Q: What does r²SCAN give for the (331) surface of Ga8As7N (F-43m)?
A: The γ_surf is 0.8 J m⁻².

Task: estimate the r²SCAN result for ZnSrSb3 (P21/m).
Answer: volume per atom 29 Å3/atom

Task: estimate the r²SCAN result for RuCrSrBaO6 (P63mc).
Answer: formation enthalpy -2.4 eV atom⁻¹

Task: estimate the r²SCAN result for Pt5Sr3Ba (P-62m).
Answer: formation enthalpy -0.7 eV atom⁻¹